Calculations on Cd4Au4InSn3 (P-43m) with PBEsol yield a mean density of states in a window of roughly ±0.4 eV centred on E_F of 0.339 states/eV per atom. Calculations on the Ga_Au defect (next to 2 In, 4 Mg and 3 Y) in Mg-Y-Au-In compound Mg2Y3Au3In (Cm) (1 of 9 replaced) with HSEsol yield a mean density of states in a window of roughly ±0.4 eV centred on E_F of 0.476 states/eV per atom.